DFT results

[PBEsol] CsCl-type rubidium iodide (space group Pm-3m, no. 221), (110) facet, 9.2 Å thick layer: electron affinity (EA) = 1.80 eV; vs experiment: RbI (Fm-3m): electron affinity 1.1 eV
[r2SCAN] orthorhombic TiMgN2 (space group Pnma, no. 62), (001) facet, 3.6 Å thick layer: electron affinity (EA) = 2.58 eV